Calculations on In2 La1 N4 Sc1 (No. 12) with DD-r2SCANH yield a calculated E$_{g}$ of 2.55 eV. Calculations on Ga1 O4 V1 (No. 88) with HISS (remark: without LO-TO splitting) yield a maximum zone-center phonon frequency (no LO-TO splitting) of 929 1/cm. With HSE, we obtain for Be1 Cu2 Pb1 Se4 (No. 121) (cell parameters taken from BeCu$_{2}$GeSe$_{4}$) a calculated E$_{g}$ of 0.00 eV. Calculations on Cu2 Ga2 Se1 Te3 (No. 5) ((001) biaxial strain, ε = -1.2%) with HSE yield an atomic volume of 25.9 A^3/atom. With GLLB-SC, we obtain for K3OBr (Pm-3m) (remark: doubtful) a harmonic mean of the directional hole effective masses of 1.849 m₀. With r2SCAN+D3(BJ), we obtain for Al1 N1 O2 Zn2 (No. 36) a static relative permittivity of 8.7. Calculations on Mg2Cd3O5 (Imm2) with HSE yield a calculated E$_{g}$ of 1.91 eV. Calculations on As2 Bi1 Ge2 Mg2 P1 (No. 5) with vdW-DF-cx yield an atomic volume of 26.7 A^3/atom.